- Ti-N bond breaking at the oxidized surface of titanium nitride (modeled by the cluster Ti(OH)3-NHTi(OH)3) by an aqueous Cl⁻ etchant, 1 M etchant, 3 more waters treated explicitly, bond from the metal to the incoming group forms first: ωB97M-V/SMD//B3LYP-D4 (remark: this method missed its lab check; includes the metal's uptake of water; the metal may hold too few waters; forms with a further bridge, which can be much lower, were left out) electronic energy ΔE of the prereaction complex referenced to the free reactants -91.1 kJ mol⁻¹, electronic energy of the first transition state (Ti-Cl bond formation) relative to the separated reactants -11.3 kJ mol⁻¹, electronic energy of the first intermediate (bond intact, new non-water ligand on the metal) relative to the separated reactants -24.9 kJ mol⁻¹, ΔE_elec of transition state TS2 (2-fold H transfer) vs. separated reactants 60.8 kJ mol⁻¹, ΔE_elec (separated reactants → Int2, bond intact, new metal-bound group other than H2O) -83.4 kJ mol⁻¹, relative electronic energy of TS3 (Ti-N scission, separated reactants set to zero) -63.3 kJ mol⁻¹
- a free-standing (001) film of 5 cation layers cut from antipolar orthorhombic (Pbca) Hf0.5Zr0.5O2, indexed on a 10.0 × 5.2 × 5.1 Å cell, Hf and Zr in alternate planes, bare: r²SCAN+rVV10 (remark: not checked against measurements) mean QTAIM charge of the cations in cation plane 1 from the surface (top and bottom averaged) 2.58 e, mean QTAIM charge of the cations in cation plane 2 from the surface (top and bottom averaged) 2.67 e, mean QTAIM charge of the cations in cation plane 3 from the surface (top and bottom averaged) 2.67 e
- beta-silicon nitride, B-vacancy pair (B_Si–V_N), defect charge +2, at the N position coordinated by 3 silicon atoms at 1.73 Å: r2SCAN meta-GGA average Bader charge of 3 N atoms 1.9 Å from the defect center -2.27 e, average Bader charge of 2 Si atoms 2.9 Å from the defect center 3.08 e, average Bader charge of 3 N atoms 3.0 Å from the defect center -2.30 e, Q_Si (Bader, single atom at r = 3.1 Å from the defect centre) 2.96 e, Bader charge on a single Si atom at 3.2 Å from the defect centre, the lower of 2 distinct values there 2.96 e, average Bader charge of 2 Si atoms 3.2 Å from the defect center (higher-valued of 2 types at that distance) 3.08 e
- wurtzite-structure GaN containing 8.33 at.% magnesium and 8.33 at.% silicon relative to total cations, (0001)-oriented film at -2% biaxial strain, single Ga40Mg4Si4N48 special quasirandom structure: r2SCAN meta-GGA (remark: not checked against measurements) lattice parameter a 3.113 angstrom, c-axis lattice parameter 5.221 angstrom
- gas-phase reaction SiH2Me2 + HF → SiHMe2F + H2: transition-state theory on ωB97M(2)//PBE0-D3(BJ) (remark: not checked against measurements; the barrier from the reactants' complex may be much higher) log10 of the reaction frequency per molecule (s⁻¹) in 100 Pa of co-reactant at 200 °C -10.3, log10 of the reaction frequency per molecule (s⁻¹) in 100 Pa of co-reactant at 300 °C -7.9, log10 of the reaction frequency per molecule (s⁻¹) in 100 Pa of co-reactant at 400 °C -6.2
- SiO2(101) (α-cristobalite, 4.9 single silanols/nm²), band of the umbrella of CH3 bonded to Si (2 modes per cell) at the reacting site after the step O-H* + SiMe3Cl → O-SiMe2Cl* + CH4, simulation cell of 1.6 nm²: r²SCAN+rVV10 (remark: not checked against measurements; the product may have lower forms) IR band intensity per simulation cell (electric field along the surface normal) 11 km/mol
- m-hafnia, C atom occupying an O lattice site (C_O), O site (4 × Hf, 2.14–2.25 Å), q = -2: r2SCAN meta-GGA (remark: such values missed their lab check) initial-state shift in O 1s core-electron binding energy (ΔCEBE) from its perfect-crystal value, for a single atom 2.6 Å from the defect center -0.69 eV, initial-state O 1s core-level binding-energy shift relative to the perfect crystal (single atom 2.7 Å from the defect center, lower value of the 2 inequivalent sites at that distance) -0.60 eV, initial-state chemical shift of the oxygen 1s binding energy, referenced to the perfect lattice, for the atom with the higher value of 2 distinct kinds lying 2.7 Å from the centre of the defect -0.52 eV, O 1s core-electron binding energy shift ΔCEBE referenced to defect-free bulk (initial-state model, mean of 2 atoms at a distance of 2.8 Å from the defect centre) -0.52 eV, initial-state O 1s core-level binding energy shift relative to the pristine crystal, averaged over 2 atoms at 3.0 Å from the defect center (lower value of 2 inequivalent site types at that distance) -0.47 eV, initial-state chemical shift of the oxygen 1s binding energy, referenced to the perfect lattice, for the atom with the higher value of 2 distinct kinds lying 3.0 Å from the centre of the defect -0.40 eV
- amorphous InGaZnO_x (In/Ga/Zn molar ratio 1/1/4), O atom (neighbours Zn at 2.02 Å (which has 5 O), Zn at 2.04 Å (4 O), In at 2.11 Å (4 O), Zn at 2.19 Å (6 O); 2.56 Å from the defect) at interstitial H (charge -1; as H on metal; nearest metals Zn at 1.7 Å, In at 1.8 Å, Zn at 2.6 Å, Ga at 3.2 Å and Zn at 3.2 Å): HSE06 ΔSCF on r²SCAN geometries (remark: not checked against measurements; a learned potential made the glass; usually not the lowest form at this charge; without the cell's charged background, about 0.2 eV higher per unit of positive charge) ΔEB(O 1s) with respect to the pristine-film O average -1.09 eV
- gas-phase dissociative electron attachment e⁻ + Hnacnac → CH3NHCCHC(CH3)NCH3⁻ + CH3, parent molecule: N,N'-dimethyl-2,4-pentanediimine (enamine): B2GP-PLYP-D3(BJ)//ωB97X-D3(BJ) (remark: not checked against measurements) thermochemical onset at 0 K 2.99 eV
- zinc-blende InP (F-43m), C on P's site next to S on P's site, charge 0, Cs symmetry, local vibrational mode: the 3rd highest of 3, mainly a stretch of In-C: r2SCAN meta-GGA mode frequency (harmonic) 508 cm-1, harmonic mode frequency ω (64-site supercell, Brillouin zone sampled at one point) 516 cm-1, ω_harm (¹²C → ¹³C at the defect's C) 489 cm-1
- complex formation in water (C6H6O + [MoO4]²⁻ → [MoO3(C6H5O)(OH)]²⁻), ligand, in any protonation state: phenolate: ωB97M-V/SMD//B3LYP-D4 with 12 explicit outer waters (remark: not checked against measurements, and ωB97M-V/SMD's mean absolute error on binding constants is 1.8 log units) log K at 25 °C -8.5, standard Gibbs free energy change for the reaction at 25 °C 48.4 kJ mol⁻¹
- gallium zinc oxide (amorphous, 5 Ga per 1 Zn), O vacancy holding one H (charge 0; as H on metal; the missing O was bonded to 3 Ga and 1 Zn; nearest metals Ga at 1.6 Å, Ga at 1.9 Å, Ga at 2.3 Å, Zn at 2.7 Å and Ga at 3.4 Å): r2SCAN meta-GGA (remark: not checked against measurements; a learned potential made the glass; this form is never the stable one in HSE06) rms EPR linewidth ΔB_rms (whole pattern, In, Ga and H hyperfine structure) 89.7 mT, rms width of the whole ESR spectrum from In, Ga and H hyperfine coupling with the dominant nucleus omitted 28.4 mT, participation ratio P of the spin distribution (~170-atom cell, whole cell = 1) 0.039
- gaseous MeCpH, name: 1-methylcyclopentadiene: binary-encounter-Bethe (BEB) theory on Hartree-Fock orbitals with an ωB97M-V threshold (remark: not checked against measurements) electron energy at the ionization cross section maximum 74 eV
- HfO2/SiO2/Si0.75Ge0.25(001) (channel strained to Si), Si atom (bonded to 2 O at 1.63 to 1.66 Å and 2 Ge at 2.33 to 2.42 Å; 0.5 Å into the Si0.75Ge0.25 from the Si0.75Ge0.25/SiO2 interface at the channel's lower face) in a stack: HSE06 hybrid DFT (remark: one small model of the interface; the alloy is an ordered stand-in) IAO atomic charge of silicon in the electronic ground state 1.09 e
- reaction Ni(iPr-amd)2(g) + Si2H6(g) → NiSi2(s) + 2 CH3CH(CH3)NCCH2(g) + 2 CH3CN(g) + C2H2(g) + 7 H2(g), iPr-amd: N,N'-diisopropylacetamidinate: optB88-vdW//rev-vdW-DF2 (remark: this method missed its lab check, putting depositions too far uphill) electronic contribution to the reaction energy 7.27 eV, Gibbs free energy of reaction at 200 °C and 1 bar partial pressure of each gas -0.98 eV, Gibbs free energy of reaction at 300 °C and 1 bar partial pressure of each gas -2.41 eV, Gibbs free energy of reaction at 400 °C and 1 bar partial pressure of each gas -3.84 eV
- an O vacancy near the interface of amorphous HfO2 on amorphous InGaZnO4, 0.0 Å into the amorphous HfO2 from interface 1, total charge +1, reaction: H in the O vacancy → the vacancy + H on a nearby anion: r2SCAN meta-GGA (remark: one path at one site in one model; an end point may not be fully relaxed; may include a change elsewhere in the stack; the path dips below its start; not checked against measurements) EFS − EIS 0.03 eV
- TiN(001)–amorphous Ta2O5–TiN(001) junction with O added at an areal density of 5.2 nm⁻², O atom (bonded to 3 Ta at 1.98 to 2.18 Å; 4.8 Å into the amorphous Ta2O5 from the electrode's outer plane) in a stack: r²SCAN ΔSCF (remark: atoms' shifts narrowly missed their lab check; one small model of the interface; the shift's zero is unsure by a few tenths of an eV) O 1s XPS chemical shift referenced to the average binding energy of amorphous Ta2O5 sites 3 to 5.5 Å from the metal 0.17 eV
- [111] asymmetric tilt GB, 56.4°, (-5 9 -4)/(-18 7 11), in fcc Rh: r2SCAN meta-GGA (remark: may depend on the cell's size) largest interstitial site radius, center to nearest nucleus 2.21 angstrom
- BH2I* dissociation to BH2* + I* at the (111) surface of molybdenum: harmonic transition-state theory on RPBE//rev-vdW-DF2 (remark: no saddle was found on the path; a reactant or product has no intact minimum) lg(k_rev/s⁻¹) at 300 °C, site-normalised, unit coverages -16.3
- cyclo-C(CHCH3)CHCHCHCHCH adsorbed on Ru(0001): r²SCAN+rVV10//rev-vdW-DF2 (remark: the same calculation in rev-vdW-DF2 missed its lab check) formation energy w.r.t. CH4(g) + H2(g) 5.54 eV
- dissociative electron ionisation of isolated AsO(OH)2 (products: AsO(OH), OH⁺, 2 e⁻): PBE0-D3(BJ)//ωB97X-D3(BJ) (remark: not checked against measurements) thermochemical onset at 0 K 14.58 eV
- adlayer of EtCp on Al-terminated RuAl(100), A = 1.61 nm²: r²SCAN+rVV10//rev-vdW-DF2 (remark: not checked against measurements) average formation energy per adsorbate at a coverage of 0.6 nm⁻², relative to gas-phase CH4 and H2 6.75 eV, average formation energy per adsorbate at a coverage of 1.2 nm⁻², relative to gas-phase CH4 and H2 6.72 eV, average formation energy per adsorbate at a coverage of 1.9 nm⁻², relative to gas-phase CH4 and H2 6.70 eV, average formation energy per adsorbate at a coverage of 2.5 nm⁻², relative to gas-phase CH4 and H2 6.69 eV, average formation energy per adsorbate at a coverage of 3.1 nm⁻², relative to gas-phase CH4 and H2 6.91 eV, average formation energy per adsorbate at a coverage of 4.3 nm⁻², relative to gas-phase CH4 and H2 7.40 eV
- ZrTe (P-6m2), r2SCAN structure: HSE06 hybrid DFT (remark: its Fermi surface is small, so slight doping could change this greatly) Sharvin conductance per unit area through the (0001) plane 0.0484 ×10¹⁵ S/m², Sharvin conductance per unit area through the (10-10) plane 0.0397 ×10¹⁵ S/m², Sharvin conductance per unit area through the (11-20) plane 0.0401 ×10¹⁵ S/m², Sharvin conductance per unit area through the (10-11) plane 0.0486 ×10¹⁵ S/m²
- the gas-phase dissociation BeCl2⁻ → BeCl + Cl⁻: ωB97M-V//ωB97X-D3(BJ) (remark: not checked against measurements) ΔE_diss(0 K) 2.25 eV
- gas-phase reaction MoF6 + SiH(NH2)3 → MoHF5 + SiF(NH2)3, second reactant: a molecular model of a hydride on nitride; surface modeled: silicon nitride: PBE0-D3(BJ)//ωB97X-D3(BJ) (remark: not checked against measurements) activation enthalpy ΔH‡ at 298 K for the singlet pathway from isolated reactants 25.3 kJ mol⁻¹
- solid Ga(C8H14NO)(NMe2)2 (C8H14NO has SMILES CC([O-])=CC(C)=NC(C)C), molecular crystal, space group P21/c, 4 formula units per primitive cell: rev-vdW-DF2 (remark: this method missed its lab check on differences between like compounds; this functional's sublimation energies depend on the pseudopotentials) sublimation energy at 0 K without ZPE 121.7 kJ mol⁻¹, estimated sublimation enthalpy ΔH_sub at 298 K (static ΔE_sub − 2RT) 116.8 kJ mol⁻¹, intermolecular cohesive energy (molecules fixed in their crystal conformation) 128.3 kJ mol⁻¹, ΔE_intra (crystal conformation → relaxed gas-phase conformation) -6.6 kJ mol⁻¹
- wurtzite GaN with Zn on 8.33% of the cation sites and Ti on 8.33% of the cation sites, stress-free, one quasi-random Ga40Zn4Ti4N48 cell, single domain: r2SCAN meta-GGA (remark: not checked against measurements) 33 component of the piezoelectric stress tensor e 0.83 C/m2, 31 component of the piezoelectric stress tensor e -0.39 C/m2, 15 component of the piezoelectric stress tensor e -0.23 C/m2, e31,f -0.63 C/m2
- the gas-phase dissociative ionization e⁻ + ZrOBr2 → ZrBr2 + O⁺ + 2 e⁻: B2GP-PLYP-D3(BJ)//ωB97X-D3(BJ) (remark: not checked against measurements) thermochemical onset at 0 K 21.36 eV
- antipolar orthorhombic (Pbca) HfO2 with Al on 6.25% of the cation sites and compensating vacancies on 1.56% of the O sites, with the dopants filling adjacent cation planes in turn, normal to the polar phase's c axis, stress-free, Hf30Al2O63 cell: r2SCAN meta-GGA (remark: not checked against measurements) smallest pseudocubic lattice constant 4.993 angstrom, intermediate pseudo-cubic cell parameter 5.048 angstrom, max(apc, bpc, cpc) 5.200 angstrom
- gas-phase reaction Fe(dmap)2 → Fe(dmap) + dmap, dmap: 1-dimethylamino-2-propoxo: a collision-limit estimate on PBE0-D3(BJ) (remark: not checked against measurements; the functionals disagree widely; a ground state's spin is unsure) log10 of the upper-bound first-order rate constant (s⁻¹) in the high-pressure limit at 200 °C -26.7, log10 of the upper-bound first-order rate constant (s⁻¹) in the high-pressure limit at 300 °C -18.3, log10 of the upper-bound first-order rate constant (s⁻¹) in the high-pressure limit at 400 °C -12.4
- gas-phase dissociative ionization e⁻ + ZrCpMe → ZrCp⁺ + CH3 + 2 e⁻: PBE0-D3(BJ)//ωB97X-D3(BJ) (remark: not checked against measurements) thermochemical onset at 0 K 8.40 eV
- the gas-phase reaction Si(NHtBu)(NMe2)3 → Si(NMe2)3 + NHtBu: PBE0-D3(BJ) (remark: not checked against measurements) bond dissociation enthalpy, ΔH_298 416.0 kJ mol⁻¹, reaction entropy change at 298 K, 1 bar 227 J/(mol K)